Calculated properties

Q: What does r2SCAN+rVV10//rev-vdW-DF2 give for decomposition of adsorbed SiH2CH3 to adsorbed CH3 and adsorbed SiH2 on the Cu(111) surface (remark: the same calculation in rev-vdW-DF2 missed its lab check)?
A: The forward barrier E_a,fwd, referenced to the adsorbed reactant is 1.33 eV.

Task: estimate the r2SCAN+rVV10//rev-vdW-DF2 result for the reaction CH3NCCH2* → CH3N* + CH2C* on Ru/Si-terminated CsCl-type RuSi(110) (remark: the same calculation in rev-vdW-DF2 missed its lab check).
Answer: forward barrier E_a,fwd, referenced to the adsorbed reactant 1.05 eV and transition-state level on the energy profile, with the gas-phase reactant as zero -1.04 eV

Task: estimate the rev-vdW-DF2 result for the elementary step MoO2Cl2* + * → MoOCl2* + O* on tetragonal MoSi2(112) with Si termination (remark: this method missed its lab check).
Answer: forward barrier E_a,fwd, referenced to the adsorbed reactant 0.39 eV and transition-state level on the energy profile, with the gas-phase reactant as zero -2.57 eV

Q: What does optB88-vdW//rev-vdW-DF2 give for the dissociation step *SiH(CH3)3 → *SiH(CH3)2 + *CH3 on Si/Ru(0001) with 11.8 Si atoms per nm² already on the surface (in-plane cell area 1.02 nm²) (remark: the same calculation in rev-vdW-DF2 missed its lab check on clean surfaces' barriers; the surface itself rearranges; the layer rearranges into a lower form than its reference; the barrier may be too high, as the path starts above the reactants' lowest state; counts from the reactant's rearranged layer; the top may be too high, as its layer is in a higher form than the reactant's)?
A: The forward barrier E_a,fwd, referenced to the adsorbed reactant is 1.52 eV.

Q: What does RPBE//rev-vdW-DF2 give for SiClI3(ads) → SiI3(ads) + Cl(ads) on Si-terminated NbSi2(10-12) (remark: the path may rise further; only an estimate, as no saddle converged; the reactant is unbound in this method, so this means little)?
A: The forward barrier E_a,fwd, referenced to the adsorbed reactant is 0.15 eV.

Task: estimate the r2SCAN+rVV10//rev-vdW-DF2 result for CH2CNCH2(ads) → CH2CNCH(ads) + H(ads) on Al-terminated RuAl(100) (remark: the same calculation in rev-vdW-DF2 missed its lab check; the barrier may be too low, as DFT didn't follow the whole path).
Answer: forward barrier E_a,fwd, referenced to the adsorbed reactant 1.80 eV

Task: estimate the rev-vdW-DF2 result for the reaction Pt(acac)* → Pt* + acac* on Pt(111) (acac: acetylacetonate) (remark: this method missed its lab check).
Answer: forward barrier E_a,fwd, referenced to the adsorbed reactant 0.83 eV

Q: What does RPBE//rev-vdW-DF2 give for the surface reaction [Al(CH3CH(CH2)CH3)Br]_ad → [Al(CH3CH(CH2)CH3)]_ad + Br_ad on γ-TiAl(110) terminated by Al?
A: The forward barrier E_a,fwd, referenced to the adsorbed reactant is 0.08 eV.

Task: estimate the RPBE//rev-vdW-DF2 result for CH3N(CH3)CHC(CH3)O(ads) → CH3N(CH)CH3(ads) + CH3CO(ads) on δ-Ni2Si(100) with Ni termination, axes b < a < c.
Answer: forward barrier E_a,fwd, referenced to the adsorbed reactant 1.03 eV

Task: estimate the optB88-vdW//rev-vdW-DF2 result for the reaction Mo((CH3)3CNH)(NH3)* → Mo((CH3)3CN)(NH3)* + H* on Mo/N-terminated β-Mo2N(001) (remark: the same calculation in rev-vdW-DF2 missed its lab check; the program warned about an electronic state; the barrier may be too low, as DFT didn't follow the whole path).
Answer: forward barrier E_a,fwd, referenced to the adsorbed reactant 1.15 eV

Q: What does rev-vdW-DF2 give for the reaction N2H4* → 2 NH2* on Ir(111) precovered with 1.9 (MeCp) per nm² (in-plane cell area 1.61 nm²) (remark: this method missed its lab check on clean surfaces' barriers)?
A: The forward barrier E_a,fwd, referenced to the adsorbed reactant is 0.30 eV and the activation energy of the reverse reaction from the separately adsorbed products is 1.35 eV.

Q: What does optB88-vdW//rev-vdW-DF2 give for TiHCl3(ads) → TiCl3(ads) + H(ads) on Al-terminated Al3Ti(110) (remark: the same calculation in rev-vdW-DF2 missed its lab check)?
A: The forward barrier E_a,fwd, referenced to the adsorbed reactant is 0.78 eV.